α-aluminum trifluoride, Mn interstitial (Mn_i) by HSE06 hybrid DFT (remark: the guest may have taken a host atom's site) -> shortest Mn–F bond length, q = +4 1.76 angstrom, shortest Mn–F bond length, q = +3 1.78 angstrom, shortest Mn–F bond length, q = -1 1.96 angstrom